Simulation summary

| Crystal | Symmetry | System | Functional | Remark | Result |
|---|---|---|---|---|---|
| nickel monosilicide | Pnma, orthorhombic | Co dissolved, rich limits set by the pure elements or spontaneous vacancies, ignoring other compounds | optB86b-vdW on r2SCAN geometries | not checked against measurements | activation energy for interstitial diffusion at equilibrium under Ni-rich conditions, referenced to the most stable site 3.03 eV; activation energy for interstitial diffusion at equilibrium under Si-rich conditions, referenced to the most stable site 4.01 eV |
| P21/c monoclinic phase of HfO2 with Y dopants at 12.5% of cation sites and charge-neutralizing O vacancies at 3.12% of sites | - | stress-free, one quasi-random Hf28Y4O62 cell | HSE06 on r2SCAN+rVV10 geometries | not checked against measurements | calculated E_gap (counting any defect levels) 5.29 eV |
| Pd4/Co(0001) | - | unreacted with the surface | r2SCAN+rVV10 | this method missed its lab check | energy of the heaped or upright form less the flat-lying form 1.49 eV |
| MoF adsorbed on Mo(110) with an C precoverage of 10.7 nm⁻² | - | 1.12 nm² cell | rev-vdW-DF2 | the surface itself rearranges; the layer rearranges into a lower form than its reference; the layer has a lower arrangement that the search missed; may include a further rebuilding of the surface | net QTAIM charge on the adsorbate 0.68 e; work function shift upon adsorption 0.11 eV; harmonic ν_max of the adsorbate 635 cm-1 |